Crystal  Space group  Functional  Formation energy [eV/atom]
ordered Al₀.₂₅In₀.₇₅P  #215  PET-OMat-S (machine-learned potential)  -0.32